Calculated properties

TiMo4Ge3 (I4/mmm), on the lattice of TiRu4Ge3 | HSE06 | calculated bandgap energy: 0.00 eV
K8NaLi3P4 (Imm2) | HSE06 | calculated bandgap energy: 1.18 eV
Ta2Nb2SiP7 (P1) | TASK | density of states within about 0.4 eV of the Fermi energy: 0.291 states/eV per atom
TaB (Fm-3m) | AM05 | density of states within about 0.2 eV of the Fermi energy: 0.181 states/eV per atom | average vF: 6.378 10⁵ m/s | VRH shear modulus G: 177.3 GPa | E_VRH: 437.0 GPa | stiffness matrix element C11: 639.5 GPa | stiffness matrix element C12: 88.18 GPa
Na4CsH5 (R-3m) | PET-MAD-S 1.6 (machine-learned potential) (remark: without LO-TO splitting) | maximum zone-center phonon frequency (no LO-TO splitting): 889 cm-1
double perovskite Sr2TiMoO6 (Fm-3m) | r2SCAN | Poisson's ratio (Voigt–Reuss–Hill average): 0.269 | polycrystalline longitudinal sound velocity: 7.701 km/s | transverse wave speed cT in a polycrystalline solid: 4.332 km/s | ΘD (elastic): 622.9 K
Pt7Al (Fm-3m), at 4 GPa | r2SCAN | lattice constant a: 7.800 angstrom | mass density: 19.49 g/cm³ | mean NN distance: 2.758 angstrom | distance from platinum to the closest atom in its first coordination shell: 2.758 angstrom | distance from Pt to its farthest first-shell neighbor: 2.758 angstrom | ΔV/V0: -1.484 %
Ga5Al3Se7S (P3m1), at 0.5 GPa | mTASK (remark: doubtful) | electron band mass: 0.64 m₀
Li2SnSTe2 (P3m1) | r2SCAN (remark: without LO-TO splitting) | maximum zone-center phonon frequency (no LO-TO splitting): 277 cm-1
BaSr2CaTe4 (P2/m) | MACE-MPA-0 (machine-learned potential) | E_f: -1.73 eV/atom
Mg2Pb2SSe3 (P3m1) | LDA | electron band mass: 0.62 m₀
C7H6N4O (P-1) | r2SCAN+D3(BJ) (remark: doubtful) | electron band mass: 5.41 m₀
Ir2ZnGa (Fm-3m) | vdW-DF-cx | density of states within about 0.2 eV of the Fermi energy: 0.243 states/eV per atom | average vF: 9.642 10⁵ m/s | VRH shear modulus G: 107.8 GPa | E_VRH: 280.3 GPa | stiffness matrix element C11: 348.6 GPa | stiffness matrix element C12: 176.7 GPa
UPt2Sn (P6_3/mmc), +1.6% biaxial strain in the (0001) plane | PBEsol+SOC (remark: doubtful) | magnetization M: 0.10 μ_B/atom
VNb3C2N2 (P3m1) | LDA | density of states within about 0.2 eV of the Fermi energy: 0.604 states/eV per atom
Hg3Zn2S5 (I-4m2), -0.5% uniaxial strain along [001] | Stillinger-Weber (force field) | E_strained − E_unstrained: 0.101 meV/atom | uniaxial stress σ (positive in tension): -0.279 GPa